Simulation summary

MACE-MPA-0 (machine-learned potential) gives hexagonal ordered Sn$_{1.5}$Ge$_{1.5}$N$_{4}$ (space group P$\bar{6}$) a C$_{44}$ of 38.69 GPa.

SevenNet-l3i5 (machine-learned potential) predicts that rhombohedral Na$_{3}$LiNb$_{4}$O$_{12}$ (space group R3) has an average volume per atom of 12 Å³ per atom.

PET-MAD-S 1.6 (machine-learned potential) predicts that rhombohedral ordered Ta$_{0.8}$Nb$_{0.2}$C (space group R$\bar{3}$m) has a C$_{44}$ of 200.2 GPa and a polycrystalline Poisson's ratio ν (Hill average) of 0.268.

PBE predicts that trigonal MgZn$_{5}$O$_{6}$ (10$\bar{1}$0) (space group P31m) (slab thickness = 4.9 Å) has an E$_{vac}$ − E$_{VBM}$ of 6.1 eV.